a free-standing (110) film of 6 cation layers cut from rutile (P42/mnm) SnO2, 2×1 cell, bare by LDA on r2SCAN+rVV10 geometries (remark: not checked against measurements) -> surface energy (mean of both faces) 1.36 J/m2, energy relative to the bulk rutile (P42/mnm) phase 304.3 meV per cation, magnitude of the difference between its faces' vacuum levels 0.00 eV
gas-phase dissociative electron attachment e⁻ + BMe2(dmp) → BMe(dmp) + CH3⁻, dmp: 3-dimethylaminopropyl by r2SCAN-D4//ωB97X-D3(BJ) (remark: not checked against measurements) -> thermochemical threshold energy at 0 K 3.78 eV
aqueous cleavage of the Si-C bond of Si(OH)2F-CH2SiH3 (a cluster model of SiC or SiCO) by F⁻ with NH4⁺, explicit solvation by 3 extra waters, 1 molar etchant in preassociated form, associative channel by ωB97M-V/SMD//B3LYP-D4 (remark: this method missed its lab check) -> gas-phase electronic part of the Gibbs energy barrier at 25 °C 25.2 kJ/mol, continuum solvation part of the Gibbs energy barrier at 25 °C 61.1 kJ/mol, zero-point part of the Gibbs energy barrier at 25 °C 4.6 kJ/mol, thermal enthalpy part of the Gibbs energy barrier at 25 °C -2.0 kJ/mol, entropic (-TΔS) part of the Gibbs energy barrier at 25 °C 59.7 kJ/mol
a single Zr adatom on Ni(100) by RPBE (remark: the same calculation in r2SCAN+rVV10 missed its lab check on metal adatoms; the adatom is metastable, as it's lower once it enters or rearranges the surface) -> adsorption energy from the free atom (negative if bound) -6.164 eV